At the r2SCAN meta-GGA level, BaCaLaRuO$_6$ (space group P2$_1$) shows a max. atomic moment of 1.60 μB, a saturation magnetisation μ_0M_s of 0.00 T and an energy of the lowest non-ferromagnetic order relative to the ferromagnetic state of -7.4 meV per magnetic atom.